Relaxed structures from a DFT study of Sb on Ga's site in GaP (F-43m)

They can include metastable forms and reference structures, such as a clean host or a free molecule. Learned potentials proposed many of the starting structures, and made any amorphous part.

A periodic cell (Ga107P108Sb, charge -1, net moment 1 μB), relaxed in HSE06:
216
Lattice="0 0 16.3558 0 16.3559 0 -16.3559 0 0" pbc="T T T"
Ga -8.177 2.726 -0.001
Ga -16.352 5.45 0.003
Ga -10.875 5.478 0.002
Ga -13.628 8.179 -0.001
Ga -8.166 8.166 -0.001
Ga -2.726 8.177 -0.001
Ga -5.478 10.876 0.002
Ga -8.179 13.628 -0.001
Ga -5.45 16.352 0.003
Sb -15.909 15.91 0.445
P -9.542 1.365 1.363
P -4.098 1.38 1.354
P -12.221 4.131 1.366
P -6.82 4.094 1.363
P -1.381 4.098 1.354
P -14.991 6.817 1.365
P -9.528 6.83 1.369
P -4.094 6.82 1.363
P -12.266 9.543 1.363
P -6.83 9.528 1.369
P -1.365 9.541 1.363
P -4.13 12.222 1.366
P -15.005 12.281 1.352
P -9.543 12.266 1.363
P -12.281 15.005 1.351
P -6.817 14.991 1.365
P -14.818 1.633 1.538
P -1.631 14.819 1.537
Ga -8.179 0.001 2.728
Ga -10.898 2.73 2.733
Ga -5.456 2.73 2.722
Ga -13.627 5.454 2.728
Ga -8.176 5.456 2.729
Ga -2.73 5.457 2.722
Ga -10.905 8.183 2.728
Ga -5.456 8.176 2.729
Ga -0.001 8.179 2.728
Ga -13.643 10.912 2.712
Ga -8.183 10.906 2.727
Ga -2.73 10.898 2.733
Ga -10.912 13.644 2.712
Ga -5.454 13.627 2.728
Ga -13.605 0.032 2.751
Ga -2.813 0.023 2.776
Ga -0.023 2.814 2.776
Ga -0.032 13.604 2.751
P -12.226 1.369 4.13
P -6.816 1.365 4.092
P -1.369 1.369 4.086
P -14.99 4.131 4.135
P -9.535 4.094 4.094
P -4.091 4.091 4.089
P -12.264 6.818 4.092
P -6.815 6.815 4.094
P -1.365 6.817 4.092
P -14.993 9.543 4.09
P -9.544 9.544 4.091
P -4.094 9.535 4.094
P -1.369 12.226 4.13
P -12.276 12.277 4.079
P -6.818 12.264 4.092
P -15.004 15.004 4.075
P -9.543 14.993 4.09
P -4.13 14.99 4.134
Ga -10.912 10.912 5.443
Ga -13.643 13.644 5.444
Ga -10.878 0.005 5.477
Ga -0.002 0.002 5.45
Ga -13.623 2.73 5.458
Ga -8.174 2.729 5.456
Ga -2.728 2.728 5.454
Ga -16.354 5.478 5.481
Ga -10.902 5.453 5.453
Ga -5.451 5.451 5.456
Ga -13.628 8.183 5.45
Ga -8.18 8.18 5.453
Ga -2.729 8.174 5.456
Ga -5.454 10.902 5.453
Ga -0.005 10.878 5.478
Ga -8.183 13.628 5.45
Ga -2.73 13.623 5.458
Ga -5.478 16.354 5.48
P -14.993 1.365 6.814
P -9.522 1.367 6.834
P -4.093 1.365 6.819
P -12.262 4.094 6.821
P -6.811 4.089 6.82
P -1.365 4.093 6.819
P -14.987 6.83 6.828
P -9.539 6.816 6.817
P -4.089 6.811 6.82
P -12.264 9.544 6.811
P -6.816 9.539 6.817
P -1.367 9.522 6.834
P -14.993 12.266 6.813
P -9.544 12.264 6.811
P -4.094 12.262 6.821
P -12.266 14.993 6.813
P -6.83 14.987 6.828
P -1.365 14.993 6.814
Ga -13.628 0.001 8.176
Ga -8.166 0.001 8.19
Ga -2.726 0.001 8.179
Ga -10.9 2.729 8.182
Ga -5.448 2.727 8.186
Ga -0.001 2.726 8.179
Ga -2.727 5.448 8.186
Ga -13.627 5.456 8.179
Ga -8.176 5.452 8.18
Ga -10.903 8.18 8.176
Ga -5.452 8.176 8.18
Ga -0.001 8.166 8.19
Ga -13.628 10.906 8.173
Ga -8.18 10.903 8.176
Ga -2.729 10.9 8.182
Ga -10.906 13.628 8.173
Ga -5.456 13.627 8.179
Ga -0.001 13.628 8.176
P -12.263 1.365 9.539
P -6.806 1.363 9.55
P -1.363 1.363 9.543
P -14.993 4.094 9.536
P -9.536 4.089 9.545
P -4.085 4.085 9.55
P -12.261 6.815 9.541
P -6.812 6.812 9.544
P -1.363 6.806 9.549
P -14.987 9.528 9.525
P -9.539 9.539 9.54
P -4.089 9.536 9.545
P -12.264 12.264 9.537
P -6.815 12.261 9.541
P -1.365 12.263 9.539
P -14.991 14.991 9.538
P -9.528 14.987 9.525
P -4.095 14.993 9.536
Ga -5.443 0.002 10.913
Ga -13.634 2.731 10.899
Ga -8.17 2.727 10.908
Ga -2.722 2.722 10.919
Ga -5.448 5.448 10.908
Ga -0.002 5.443 10.913
Ga -10.9 5.451 10.905
Ga -13.627 8.176 10.9
Ga -8.176 8.176 10.904
Ga -2.727 8.17 10.908
Ga -16.354 10.875 10.877
Ga -10.902 10.902 10.902
Ga -5.451 10.9 10.905
Ga -13.627 13.627 10.902
Ga -8.176 13.627 10.9
Ga -2.731 13.634 10.899
Ga -16.352 16.352 10.906
Ga -10.875 16.354 10.878
P -14.99 12.221 12.225
P -12.221 14.99 12.225
P -15.001 1.38 12.258
P -9.537 1.365 12.263
P -4.077 1.351 12.279
P -12.267 4.091 12.264
P -6.806 4.085 12.271
P -1.351 4.077 12.278
P -14.993 6.82 12.261
P -9.536 6.811 12.267
P -4.085 6.806 12.271
P -12.262 9.535 12.262
P -6.811 9.536 12.267
P -1.365 9.537 12.263
P -9.535 12.262 12.262
P -4.091 12.267 12.264
P -6.82 14.993 12.261
P -1.38 15.001 12.258
Ga -13.58 0.023 13.542
Ga -0.023 13.579 13.542
Ga -8.177 0.001 13.63
Ga -10.902 2.728 13.628
Ga -5.437 2.722 13.634
Ga -8.17 5.448 13.629
Ga -2.722 5.437 13.634
Ga -13.634 5.456 13.625
Ga -10.9 8.174 13.627
Ga -5.448 8.17 13.629
Ga -0.001 8.177 13.63
Ga -13.623 10.898 13.626
Ga -8.174 10.9 13.627
Ga -2.728 10.902 13.628
Ga -10.898 13.623 13.626
Ga -5.456 13.634 13.625
Ga -2.679 0.042 13.677
Ga -0.042 2.679 13.677
P -14.818 14.817 14.722
P -12.27 1.369 14.987
P -6.813 1.363 14.993
P -15.002 4.098 14.975
P -9.537 4.093 14.99
P -4.077 4.077 15.005
P -12.263 6.817 14.991
P -6.806 6.806 14.992
P -1.363 6.813 14.993
P -14.993 9.541 14.99
P -9.522 9.522 14.988
P -4.093 9.537 14.99
P -12.227 12.226 14.987
P -6.816 12.263 14.991
P -1.369 12.27 14.987
P -9.542 14.993 14.99
P -4.098 15.002 14.975
P -1.279 1.279 15.076
Ga -2.679 2.679 16.313
Ga -13.58 2.813 16.333
Ga -13.605 13.605 16.324
Ga -2.813 13.58 16.333
Ga -10.906 0.002 16.354
Ga -5.443 5.443 16.354
Ga -10.879 10.878 16.351
Ga -0.002 10.906 16.354

A periodic cell (Ga107P108Sb, charge +2), relaxed in HSE06:
216
Lattice="0 0 16.3558 0 16.3559 0 -16.3559 0 0" pbc="T T T"
Ga -10.881 0 0
Ga -5.475 0 0
Ga -8.178 2.731 0
Ga -2.778 2.777 0.049
Ga -5.461 5.461 0.004
Ga 0 5.475 0
Ga -13.625 8.178 0
Ga -8.178 8.178 0.001
Ga -2.731 8.178 0
Ga -10.895 10.896 0.005
Ga 0 10.881 0
Ga -8.178 13.625 0
Ga -13.579 13.579 0.052
P -14.92 1.433 1.436
P -9.536 1.364 1.365
P -4.109 1.365 1.365
P -12.26 4.096 1.371
P -6.818 4.092 1.363
P -1.365 4.109 1.365
P -14.991 6.82 1.365
P -9.54 6.816 1.364
P -4.092 6.818 1.363
P -12.263 9.537 1.363
P -6.816 9.54 1.364
P -1.364 9.536 1.365
P -14.989 12.245 1.366
P -9.537 12.263 1.363
P -4.096 12.26 1.371
P -1.433 14.92 1.436
P -12.244 14.989 1.366
P -6.82 14.991 1.365
Ga -8.178 0 2.731
Ga -10.892 2.727 2.727
Ga -5.469 2.74 2.74
Ga -13.628 5.464 2.727
Ga -8.179 5.456 2.729
Ga -2.74 5.469 2.74
Ga -10.9 8.176 2.73
Ga -5.456 8.179 2.729
Ga 0 8.178 2.731
Ga -13.615 10.886 2.741
Ga -8.176 10.9 2.73
Ga -2.727 10.892 2.727
Ga -10.886 13.615 2.741
Ga -5.463 13.629 2.727
Ga -2.775 0.049 2.775
Ga -0.049 2.776 2.775
Ga -16.304 13.579 2.777
Ga -13.579 16.304 2.777
P -12.26 1.371 4.096
P -6.818 1.363 4.092
P -1.365 1.365 4.11
P -14.984 4.096 4.096
P -9.54 4.091 4.09
P -4.092 4.092 4.092
P -12.265 6.816 4.091
P -6.816 6.816 4.09
P -1.363 6.818 4.092
P -14.992 9.537 4.093
P -9.539 9.54 4.09
P -4.09 9.54 4.09
P -12.263 12.263 4.093
P -6.815 12.265 4.091
P -1.371 12.26 4.096
P -14.989 14.989 4.111
P -9.537 14.993 4.093
P -4.096 14.984 4.096
Ga -5.46 0.004 5.46
Ga 0 0 5.475
Ga -13.629 2.727 5.464
Ga -8.179 2.729 5.456
Ga -2.74 2.74 5.469
Ga -10.902 5.454 5.454
Ga -5.457 5.457 5.457
Ga -0.004 5.46 5.46
Ga -13.626 8.176 5.456
Ga -8.178 8.178 5.455
Ga -2.729 8.179 5.456
Ga -16.35 10.896 5.461
Ga -10.898 10.898 5.458
Ga -5.454 10.902 5.454
Ga -13.615 13.615 5.47
Ga -8.176 13.626 5.456
Ga -2.727 13.629 5.464
Ga -10.895 16.351 5.46
P -14.991 1.364 6.82
P -9.54 1.365 6.816
P -4.092 1.363 6.818
P -12.265 4.091 6.816
P -6.816 4.09 6.815
P -1.363 4.092 6.818
P -14.991 6.816 6.816
P -9.541 6.815 6.815
P -4.09 6.816 6.815
P -12.265 9.54 6.816
P -6.815 9.541 6.815
P -1.365 9.54 6.816
P -14.992 12.263 6.819
P -9.539 12.265 6.816
P -4.09 12.265 6.816
P -12.263 14.993 6.819
P -6.816 14.992 6.816
P -1.364 14.991 6.82
Ga -13.625 0 8.178
Ga -8.178 -0.001 8.178
Ga -2.731 0 8.178
Ga -10.9 2.729 8.177
Ga -5.456 2.729 8.178
Ga 0 2.731 8.178
Ga -13.627 5.456 8.177
Ga -8.178 5.454 8.178
Ga -2.729 5.456 8.178
Ga -10.901 8.178 8.178
Ga -5.454 8.178 8.178
Ga 0.001 8.178 8.178
Ga -13.626 10.9 8.18
Ga -8.178 10.901 8.178
Ga -2.729 10.9 8.177
Ga -10.899 13.626 8.18
Ga -5.456 13.627 8.177
Ga 0 13.625 8.178
P -12.264 1.363 9.538
P -6.817 1.365 9.539
P -1.365 1.365 9.535
P -14.993 4.092 9.538
P -9.54 4.09 9.54
P -4.091 4.091 9.539
P -12.266 6.816 9.54
P -6.816 6.816 9.54
P -1.365 6.817 9.539
P -14.991 9.54 9.54
P -9.541 9.541 9.541
P -4.09 9.54 9.54
P -12.265 12.265 9.541
P -6.816 12.266 9.54
P -1.363 12.264 9.538
P -14.991 14.991 9.536
P -9.54 14.991 9.54
P -4.092 14.993 9.537
Ga -10.896 0.004 10.896
Ga 0 0 10.881
Ga -13.616 2.74 10.887
Ga -8.178 2.729 10.9
Ga -2.728 2.728 10.89
Ga -16.351 5.461 10.895
Ga -10.899 5.457 10.899
Ga -5.454 5.455 10.901
Ga -13.627 8.179 10.9
Ga -8.178 8.178 10.901
Ga -2.729 8.178 10.9
Ga -10.902 10.902 10.902
Ga -5.457 10.899 10.899
Ga -0.004 10.896 10.896
Ga -13.629 13.629 10.892
Ga -8.179 13.627 10.9
Ga -2.74 13.616 10.887
Ga -5.461 16.351 10.895
P -14.991 1.365 12.246
P -1.365 14.991 12.246
P -9.538 1.363 12.263
P -4.098 1.373 12.258
P -12.264 4.092 12.264
P -6.817 4.091 12.264
P -1.373 4.098 12.258
P -14.993 6.819 12.264
P -9.54 6.816 12.265
P -4.091 6.817 12.264
P -12.265 9.54 12.265
P -6.816 9.54 12.265
P -1.363 9.538 12.263
P -14.984 12.26 12.26
P -9.54 12.265 12.265
P -4.092 12.264 12.264
P -12.26 14.984 12.26
P -6.818 14.993 12.263
Ga -13.58 0.049 13.58
Ga -8.178 0 13.625
Ga -10.887 2.74 13.616
Ga -5.465 2.728 13.628
Ga -16.307 2.778 13.578
Ga -13.616 5.469 13.616
Ga -8.178 5.456 13.627
Ga -2.728 5.465 13.628
Ga -10.9 8.179 13.627
Ga -5.456 8.178 13.627
Ga 0 8.178 13.625
Ga -13.629 10.892 13.629
Ga -8.179 10.9 13.627
Ga -2.74 10.887 13.616
Ga -10.892 13.629 13.629
Ga -5.469 13.616 13.616
Ga -0.049 13.58 13.58
Ga -2.778 16.307 13.578
P -1.439 1.439 14.917
P -14.92 14.92 14.923
P -12.246 1.365 14.991
P -6.82 1.365 14.991
P -14.991 4.11 14.991
P -9.538 4.092 14.993
P -4.098 4.098 14.983
P -12.264 6.818 14.993
P -6.817 6.817 14.991
P -1.365 6.821 14.991
P -14.991 9.536 14.991
P -9.54 9.54 14.991
P -4.092 9.538 14.993
P -1.365 12.246 14.991
P -12.259 12.26 14.984
P -6.818 12.264 14.993
P -9.536 14.991 14.991
P -4.109 14.991 14.991
Ga -13.58 2.775 16.307
Ga -2.775 13.58 16.307
Sb -0.002 0.003 16.353
Ga -10.896 5.46 16.352
Ga -5.46 10.896 16.352

A periodic cell (Ga107P108Sb, charge +2), relaxed in HSE06:
216
Lattice="0 0 16.3558 0 16.3559 0 -16.3559 0 0" pbc="T T T"
Ga -10.881 0 0.001
Ga -5.474 0 0
Ga -8.178 2.731 0
Ga -2.777 2.778 0.049
Ga -5.461 5.461 0.005
Ga 0 5.474 0
Ga -13.625 8.177 0.001
Ga -8.178 8.178 0.001
Ga -2.731 8.178 0
Ga -10.895 10.895 0.006
Ga 0.001 10.881 0.001
Ga -8.177 13.625 0.001
Ga -13.578 13.578 0.052
P -14.919 1.433 1.436
P -9.535 1.364 1.365
P -4.109 1.365 1.365
P -12.259 4.096 1.372
P -6.818 4.092 1.363
P -1.365 4.109 1.365
P -14.991 6.819 1.365
P -9.539 6.816 1.365
P -4.092 6.818 1.363
P -12.263 9.537 1.364
P -6.816 9.54 1.365
P -1.364 9.536 1.365
P -14.989 12.245 1.366
P -9.537 12.263 1.364
P -4.095 12.259 1.372
P -1.433 14.92 1.436
P -12.245 14.99 1.367
P -6.819 14.991 1.365
Ga -8.177 0 2.731
Ga -10.892 2.727 2.728
Ga -5.469 2.739 2.74
Ga -13.628 5.463 2.728
Ga -8.179 5.456 2.729
Ga -2.739 5.469 2.74
Ga -10.899 8.176 2.73
Ga -5.455 8.179 2.729
Ga 0.001 8.177 2.731
Ga -13.615 10.886 2.741
Ga -8.176 10.899 2.73
Ga -2.727 10.892 2.728
Ga -10.885 13.615 2.741
Ga -5.463 13.628 2.728
Ga -2.776 0.049 2.776
Ga -0.049 2.776 2.776
Ga -16.304 13.579 2.778
Ga -13.578 16.304 2.778
P -12.259 1.371 4.097
P -6.818 1.363 4.093
P -1.364 1.365 4.11
P -14.984 4.096 4.097
P -9.54 4.09 4.091
P -4.092 4.092 4.092
P -12.265 6.815 4.091
P -6.816 6.816 4.09
P -1.362 6.818 4.092
P -14.992 9.537 4.093
P -9.539 9.539 4.091
P -4.09 9.54 4.091
P -12.262 12.262 4.094
P -6.815 12.265 4.091
P -1.371 12.259 4.097
P -14.989 14.99 4.111
P -9.536 14.992 4.093
P -4.096 14.984 4.096
Ga -5.46 0.004 5.46
Ga 0.001 0 5.475
Ga -13.628 2.727 5.464
Ga -8.178 2.729 5.456
Ga -2.739 2.74 5.469
Ga -10.901 5.453 5.454
Ga -5.457 5.457 5.457
Ga -0.004 5.46 5.46
Ga -13.626 8.176 5.457
Ga -8.177 8.177 5.455
Ga -2.728 8.179 5.456
Ga -16.35 10.895 5.461
Ga -10.898 10.898 5.458
Ga -5.453 10.902 5.454
Ga -13.615 13.615 5.47
Ga -8.176 13.626 5.457
Ga -2.727 13.628 5.464
Ga -10.895 16.35 5.461
P -14.991 1.364 6.82
P -9.539 1.364 6.816
P -4.092 1.363 6.818
P -12.265 4.09 6.816
P -6.816 4.09 6.816
P -1.363 4.092 6.818
P -14.991 6.816 6.816
P -9.54 6.815 6.815
P -4.09 6.816 6.816
P -12.265 9.539 6.817
P -6.815 9.541 6.815
P -1.364 9.54 6.816
P -14.992 12.263 6.819
P -9.539 12.265 6.817
P -4.09 12.265 6.816
P -12.263 14.992 6.819
P -6.816 14.991 6.816
P -1.364 14.991 6.82
Ga -13.624 0 8.179
Ga -8.178 -0.001 8.178
Ga -2.731 0 8.178
Ga -10.9 2.729 8.177
Ga -5.456 2.729 8.178
Ga 0 2.731 8.178
Ga -13.626 5.456 8.177
Ga -8.178 5.454 8.178
Ga -2.729 5.456 8.179
Ga -10.901 8.177 8.179
Ga -5.454 8.178 8.178
Ga 0.001 8.178 8.178
Ga -13.626 10.899 8.18
Ga -8.177 10.901 8.179
Ga -2.728 10.9 8.177
Ga -10.899 13.626 8.18
Ga -5.456 13.626 8.177
Ga 0.001 13.625 8.179
P -12.263 1.363 9.538
P -6.816 1.365 9.539
P -1.365 1.365 9.536
P -14.993 4.092 9.538
P -9.54 4.09 9.54
P -4.091 4.091 9.539
P -12.265 6.816 9.54
P -6.815 6.816 9.54
P -1.365 6.817 9.539
P -14.991 9.539 9.54
P -9.54 9.541 9.541
P -4.09 9.54 9.54
P -12.265 12.265 9.541
P -6.816 12.266 9.54
P -1.362 12.263 9.538
P -14.991 14.991 9.536
P -9.539 14.991 9.54
P -4.092 14.993 9.538
Ga -10.895 0.004 10.896
Ga 0 0 10.881
Ga -13.616 2.74 10.887
Ga -8.177 2.729 10.9
Ga -2.728 2.728 10.891
Ga -16.351 5.461 10.895
Ga -10.899 5.457 10.899
Ga -5.454 5.454 10.902
Ga -13.626 8.179 10.9
Ga -8.178 8.178 10.902
Ga -2.729 8.177 10.9
Ga -10.901 10.902 10.903
Ga -5.457 10.899 10.899
Ga -0.004 10.896 10.896
Ga -13.628 13.628 10.893
Ga -8.179 13.626 10.9
Ga -2.74 13.616 10.887
Ga -5.461 16.351 10.895
P -14.991 1.365 12.247
P -1.365 14.991 12.247
P -9.537 1.363 12.264
P -4.098 1.373 12.258
P -12.263 4.092 12.264
P -6.817 4.091 12.265
P -1.373 4.098 12.258
P -14.993 6.818 12.264
P -9.54 6.816 12.266
P -4.091 6.817 12.265
P -12.265 9.54 12.266
P -6.816 9.54 12.266
P -1.363 9.538 12.264
P -14.984 12.259 12.26
P -9.54 12.265 12.266
P -4.092 12.264 12.264
P -12.259 14.984 12.26
P -6.818 14.993 12.264
Ga -13.579 0.049 13.58
Ga -8.178 0 13.625
Ga -10.887 2.74 13.616
Ga -5.465 2.728 13.628
Ga -16.307 2.778 13.578
Ga -13.616 5.469 13.616
Ga -8.177 5.456 13.627
Ga -2.728 5.465 13.628
Ga -10.9 8.179 13.627
Ga -5.456 8.177 13.627
Ga 0 8.178 13.625
Ga -13.628 10.892 13.629
Ga -8.179 10.9 13.627
Ga -2.739 10.887 13.616
Ga -10.892 13.628 13.629
Ga -5.469 13.616 13.616
Ga -0.049 13.58 13.58
Ga -2.778 16.307 13.578
P -1.438 1.438 14.918
P -14.92 14.92 14.923
P -12.246 1.365 14.991
P -6.82 1.365 14.991
P -14.991 4.109 14.991
P -9.538 4.092 14.993
P -4.098 4.098 14.983
P -12.263 6.818 14.993
P -6.816 6.817 14.991
P -1.365 6.82 14.991
P -14.991 9.536 14.992
P -9.539 9.539 14.992
P -4.092 9.538 14.993
P -1.365 12.246 14.991
P -12.259 12.259 14.985
P -6.818 12.263 14.993
P -9.535 14.991 14.992
P -4.109 14.991 14.991
Ga -13.579 2.776 16.307
Ga -2.776 13.58 16.306
Sb -0.002 0.002 16.354
Ga -10.895 5.46 16.352
Ga -5.46 10.896 16.352

A periodic cell (Ga107P108Sb, charge +1, net moment 1 μB), relaxed in HSE06:
216
Lattice="0 0 16.3558 0 16.3559 0 -16.3559 0 0" pbc="T T T"
Ga -10.891 0 0
Ga -8.177 2.728 0.002
Ga -2.758 2.758 0.037
Ga -16.353 5.466 0.003
Ga -10.883 5.469 0
Ga -5.457 5.457 0.005
Ga -13.625 8.177 0.001
Ga -8.174 8.174 0.001
Ga -2.728 8.177 0.002
Ga -10.888 10.888 0.003
Ga -5.469 10.883 -0.001
Ga 0 10.891 0
Ga -13.585 13.585 0.013
Ga -8.177 13.625 0.001
Sb -16.317 16.318 0.039
Ga -5.466 16.353 0.003
P -9.537 1.363 1.365
P -4.104 1.363 1.37
P -12.237 4.116 1.373
P -6.817 4.091 1.365
P -1.363 4.104 1.37
P -14.989 6.818 1.367
P -9.533 6.822 1.369
P -4.091 6.818 1.365
P -12.264 9.54 1.365
P -6.822 9.533 1.368
P -1.363 9.537 1.365
P -4.115 12.237 1.372
P -14.995 12.263 1.361
P -9.54 12.265 1.365
P -12.263 14.995 1.361
P -6.818 14.989 1.367
P -14.865 1.523 1.491
P -1.522 14.866 1.489
Ga -8.177 -0.001 2.731
Ga -10.891 2.729 2.731
Ga -5.464 2.734 2.737
Ga -13.625 5.461 2.731
Ga -8.177 5.455 2.731
Ga -2.734 5.464 2.737
Ga -10.901 8.179 2.73
Ga -5.455 8.177 2.731
Ga 0.001 8.177 2.731
Ga -13.625 10.899 2.731
Ga -8.179 10.901 2.73
Ga -2.729 10.891 2.731
Ga -10.899 13.625 2.731
Ga -5.461 13.625 2.731
Ga -2.788 0.026 2.786
Ga -0.026 2.789 2.787
Ga -16.343 13.585 2.77
Ga -13.585 16.343 2.771
P -12.245 1.371 4.111
P -6.818 1.362 4.095
P -1.365 1.365 4.101
P -14.983 4.116 4.119
P -9.536 4.091 4.094
P -4.09 4.09 4.093
P -12.262 6.818 4.094
P -6.814 6.814 4.094
P -1.362 6.818 4.095
P -14.991 9.54 4.091
P -9.54 9.54 4.092
P -4.091 9.536 4.094
P -1.37 12.245 4.111
P -12.266 12.266 4.09
P -6.817 12.262 4.093
P -14.995 14.995 4.093
P -9.54 14.991 4.091
P -4.115 14.983 4.119
Ga -5.469 0.001 5.473
Ga 0 0 5.464
Ga -13.625 2.729 5.465
Ga -8.176 2.728 5.458
Ga -2.733 2.733 5.465
Ga -10.9 5.453 5.456
Ga -5.453 5.453 5.458
Ga -0.001 5.469 5.473
Ga -13.626 8.179 5.455
Ga -8.177 8.177 5.455
Ga -2.728 8.176 5.458
Ga -16.353 10.888 5.468
Ga -10.902 10.902 5.454
Ga -5.453 10.9 5.455
Ga -13.625 13.625 5.457
Ga -8.179 13.626 5.455
Ga -2.729 13.625 5.465
Ga -10.888 16.353 5.468
P -14.991 1.363 6.819
P -9.532 1.365 6.823
P -4.091 1.363 6.82
P -12.261 4.091 6.82
P -6.813 4.089 6.819
P -1.362 4.091 6.82
P -14.987 6.822 6.823
P -9.538 6.814 6.818
P -4.089 6.813 6.819
P -12.264 9.54 6.816
P -6.814 9.538 6.818
P -1.365 9.533 6.823
P -14.991 12.265 6.816
P -9.54 12.264 6.816
P -4.091 12.262 6.82
P -12.264 14.991 6.816
P -6.822 14.987 6.823
P -1.363 14.991 6.819
Ga -13.625 -0.001 8.178
Ga -8.174 -0.001 8.182
Ga -2.728 -0.002 8.179
Ga -10.898 2.728 8.18
Ga -5.451 2.727 8.183
Ga 0.002 2.728 8.179
Ga -13.625 5.455 8.179
Ga -8.176 5.452 8.18
Ga -2.727 5.451 8.183
Ga -10.901 8.177 8.179
Ga -5.452 8.176 8.18
Ga 0.001 8.174 8.182
Ga -13.626 10.901 8.177
Ga -8.177 10.901 8.179
Ga -2.728 10.898 8.18
Ga -10.901 13.626 8.177
Ga -5.455 13.625 8.179
Ga 0.001 13.625 8.178
P -12.261 1.362 9.538
P -6.813 1.363 9.543
P -1.362 1.362 9.539
P -14.99 4.091 9.538
P -9.536 4.089 9.543
P -4.087 4.087 9.545
P -12.262 6.814 9.542
P -6.812 6.813 9.543
P -1.363 6.813 9.543
P -14.987 9.533 9.534
P -9.538 9.538 9.542
P -4.089 9.537 9.543
P -12.262 12.262 9.538
P -6.814 12.262 9.542
P -1.362 12.261 9.538
P -14.989 14.989 9.538
P -9.533 14.987 9.534
P -4.091 14.99 9.538
Ga -10.883 0.001 10.887
Ga -13.618 2.734 10.892
Ga -8.173 2.727 10.904
Ga -2.723 2.723 10.901
Ga -16.35 5.457 10.899
Ga -10.897 5.453 10.903
Ga -5.45 5.45 10.906
Ga -13.625 8.177 10.901
Ga -8.176 8.176 10.904
Ga -2.727 8.173 10.904
Ga -10.9 10.9 10.902
Ga -5.453 10.897 10.902
Ga -0.001 10.883 10.886
Ga -13.625 13.625 10.895
Ga -8.177 13.625 10.901
Ga -2.734 13.618 10.892
Ga -16.353 16.353 10.89
Ga -5.457 16.35 10.899
P -14.983 12.237 12.24
P -12.237 14.983 12.241
P -14.986 1.363 12.251
P -9.536 1.362 12.264
P -4.094 1.363 12.261
P -12.263 4.09 12.266
P -6.811 4.087 12.268
P -1.363 4.094 12.262
P -14.99 6.817 12.265
P -9.536 6.813 12.267
P -4.087 6.811 12.268
P -12.261 9.536 12.265
P -6.813 9.537 12.267
P -1.362 9.536 12.264
P -9.536 12.261 12.265
P -4.09 12.263 12.265
P -6.818 14.99 12.265
P -1.363 14.986 12.251
Ga -13.569 0.026 13.568
Ga -8.177 -0.002 13.628
Ga -10.891 2.733 13.623
Ga -5.455 2.723 13.632
Ga -16.319 2.758 13.598
Ga -13.618 5.464 13.622
Ga -8.173 5.451 13.629
Ga -2.723 5.455 13.632
Ga -10.898 8.176 13.628
Ga -5.451 8.173 13.629
Ga 0.002 8.177 13.628
Ga -13.625 10.891 13.627
Ga -8.176 10.898 13.628
Ga -2.733 10.891 13.623
Ga -10.891 13.625 13.627
Ga -5.464 13.618 13.622
Ga -0.026 13.569 13.567
Ga -2.758 16.319 13.597
P -14.866 14.866 14.834
P -1.432 1.432 14.924
P -12.254 1.365 14.991
P -6.817 1.362 14.994
P -14.986 4.104 14.993
P -9.536 4.091 14.993
P -4.094 4.094 14.993
P -12.261 6.818 14.994
P -6.813 6.813 14.993
P -1.362 6.817 14.994
P -14.991 9.537 14.993
P -9.532 9.533 14.991
P -4.091 9.536 14.993
P -12.245 12.245 14.985
P -6.818 12.261 14.994
P -1.365 12.254 14.99
P -9.537 14.991 14.993
P -4.105 14.986 14.993
Ga -13.569 2.788 16.33
Ga -2.788 13.569 16.33
